Simulation summary

hydroxylated (101) face of α-cristobalite SiO₂ with 4.9 OH nm⁻² present as single silanols, band of the Si-O stretch of OH bonded to Si (mixed with the bend of OH bonded to Si; motion of the slab's own bonds; 5 modes per cell) at the reacting site before the step O-H* + RuCp2 → O-Ru(C5H5)* + CpH, 1.6 nm² surface cell | PBEsol (remark: not checked against measurements) | per-cell infrared absorption intensity for light polarized normal to the surface 300 km/mol
amorphous InGaZnO₄ slab bearing 6.9 OH per square nanometer of surface, band of the rock of CH3 bonded to C (mixed with the C-C stretch of CH3 bonded to C; the 3rd highest in wavenumber of 4 such; 2 modes per cell) at the reacting site before the step O-AlMe(OiPr)* + H2O → O-Al(OH)(OiPr)* + CH4 (earlier: AlMe2(OiPr) monomer binds at O-H and loses Me as CH4), 1.2 nm² surface cell | r2SCAN+rVV10 (remark: not checked against measurements; one small patch, and a learned potential made the glass) | per-cell infrared absorption intensity for light polarized normal to the surface 1.1 km/mol
hydroxylated monoclinic HfO2(001), with 7.6 bridging OH per nm², band of the bend of OH bonded to two Hf (mixed with the antisymmetric Hf-O stretch of OH bonded to two Hf; the 5th highest in wavenumber of 5 such; one mode per cell) at the reacting site before the step O-H* + HfCl4 → O-HfCl3* + HCl, 1.1 nm² cell | r2SCAN+rVV10 (remark: not checked against measurements; less sure, as it couples to atoms that were held) | per-cell infrared absorption intensity for light polarized normal to the surface 0.2 km/mol
hydrogen-terminated Si(001) 2×1 surface, band of the bend of SiH bonded to two Si and Sn (mixed with the bend of SiH bonded to three Si; the higher in wavenumber of 2 such; one mode per cell) at the reacting site before the step H* + H* → H2(g) (at neighbouring atoms of two dimers in one row (Si-H and Sn-H)), 2.4 nm² surface cell | r2SCAN+rVV10 (remark: not checked against measurements) | per-cell infrared absorption intensity for light polarized normal to the surface 0.0 km/mol
bare Rh(111) surface, band of the C-H stretch of CH bonded to two C and Rh (the lower in wavenumber of 2 such; one mode per cell) at the reacting site after the step RuCp2 → Ru(C5H5)* + C5H5*, 1.0 nm² surface cell | PBEsol (remark: not checked against measurements; the product may have lower forms) | per-cell infrared absorption intensity for light polarized normal to the surface 0.1 km/mol
hydroxylated α-Al2O3(0001), with 15.3 bridging OH per nm², band of the bend of OH bonded to two Al (the highest in wavenumber of 3 such; one mode per cell) at the reacting site after the step O-H* + SiPh(OMe)3 → O-SiPh(OMe)2* + MeOH, 1.4 nm² cell | PBEsol (remark: not checked against measurements; the product may have lower forms) | per-cell infrared absorption intensity for light polarized normal to the surface 1.0 km/mol
pristine β-Si₃N₄(0001), band of the C-C stretch of CH3 bonded to C (mixed with the N-C stretch of CH3 bonded to N; the 2nd highest in wavenumber of 3 such; 2 modes per cell) at the reacting site after the step Hf(NEtMe)4 → Hf(NEtMe)3* + NEtMe*, 1.5 nm² surface cell | PBEsol (remark: not checked against measurements; the product may have lower forms) | per-cell infrared absorption intensity for light polarized normal to the surface 7.0 km/mol
bare Mo(110) surface, band of the C-H stretch of CH bonded to two C and two Mo (4 modes per cell) at the reacting site before the step C5H5* + H* → CpH (earlier: CpH dissociates at a bond to H), 1.1 nm² surface cell | r2SCAN+rVV10 (remark: not checked against measurements) | per-cell infrared absorption intensity for light polarized normal to the surface 1.0 km/mol